Simulation summary

PtGeTe (Pca21), (010) surface, 18.9 Å film; TM; work function φ 4.92 eV
Ti3GeC (Cmcm, orthorhombic), (1 1 0)-oriented surface, 9.1 Å thin film; DFT-PBEsol; work function φ 3.45 eV
Zn4Sc2MgCa (R-3m, rhombohedral), (10-10)-oriented surface, 6.8 Å thin film; hybrid DFT (HSE06); work function φ 3.35 eV
SnCu2Sc2 (Cmmm, orthorhombic), (1 1 0)-oriented surface, 7.9 Å thin film; DFT-PBEsol; work function φ 3.35 eV
Y2AuSi2, (100) film, about 10 Å thick (on the ordered crystal's own axes), with La for the outermost Y; DFT-PBEsol; work function φ 2.56 eV
CoFe4Si, (101)-oriented slab, approximately 11 Å thick, indexed in the ordered unit cell, with Ni on the outermost Fe sites; DFT (r2SCAN); work function φ 4.27 eV
Mo4Sc3 (I4/mmm, tetragonal), (1 0 0)-oriented surface, 7.9 Å thin film; HISS; work function φ 3.31 eV
Ru5TaSi4 (P4/mmm, tetragonal), (1 0 1)-oriented surface, 11.4 Å thin film; r2SCAN+rVV10+SOC; work function φ 4.63 eV